A neutral missing titanium atom (v(Ti)) (15-fold site) in Cu1 Sb5 Ti10 (No. 5) (32-atom cell) was studied in r²SCAN, where its density of states within about 0.4 eV of the Fermi energy equals 0.895 states/eV per atom.
Within PBEsol, a (10-10)-oriented Au1 Cu1 Pd6 Sn4 surface (No. 164) (11.7 Å film) is found to have a specific surface energy of 1.2 J/m².
Au2 Sn1 Sr1 Zn1 (No. 119) was studied in r²SCAN, where its density of states within about 0.4 eV of the Fermi energy equals 0.418 states/eV per atom.
A neutral hydrogen interstitial (H(i)) in As2 Ga1 In3 N2 (No. 8) (48-atom cell, from the pure elements) was studied in PBEsol+D3(BJ) (remark: doubtful: it includes the strain energy of another functional's geometry), where its E_form equals -0.2 eV.